Calculated properties

MoCu2Ag (P4/mmm) | r2SCAN | atomic volume: 14 Å³ per atom
TaNi2Al (Fm-3m), biaxially strained by -0.5% in the (001) plane | PBEsol | atomic volume: 13 Å³ per atom
ScIn3GaN5 (R3m) | r2SCAN+rVV10 | atomic volume: 14 Å³ per atom
BaCdCu2Zn (I-4m2) | r2SCAN+SOC | formation energy: -0.1 eV per atom
In2Al2P3Sb (R3m), biaxially strained by +2% in the (11-20) plane | LDA | atomic volume: 25 Å³ per atom
SnO2 (C2/m) | AM05 (remark: without LO-TO splitting) | ω_max(Γ): 703 cm⁻¹; vs experiment: SnO2 (rutile, P42/mnm): highest zone-centre phonon 776 cm⁻¹ (single crystal, B2g, Raman)
Eu6STe5 (C2/m) | HSE06 | magnetization M: 3.5 μB per atom
Na2InGaH4 (Amm2), +2.4% uniaxial strain along [001] | HSE06 (remark: without LO-TO splitting) | ω_max(Γ): 1639 cm⁻¹
Sc2Ga2InN5 (Immm) | r2SCAN | conduction-band effective mass: 0.55 mₑ
NbRu (Cmmm) | PBEsol | near-Fermi-level density of states (DOS, window half-width ≈ 0.2 eV): 1.037 states/eV per atom | Fermi-surface average of vF: 4.096 10⁵ m/s | Drude ħω_p (rms average over x, y and z): 6.168 eV | orientationally averaged ρλ figure of merit: 6.386 10⁻¹⁶ Ω m²
Ti2Ni2Cu2InAl (P-4m2) | r2SCAN | ρab (phonon-limited, 300 K): 34.07 μΩ·cm | phonon-limited resistivity along the c axis at 300 K: 38.50 μΩ·cm | electron-phonon mass enhancement parameter λ: 0.276 | electronic mean free path ℓ at 300 K: 5.439 nm
Lu3NbO7 (Cmcm) | B3LYP | atomic volume: 13 Å³ per atom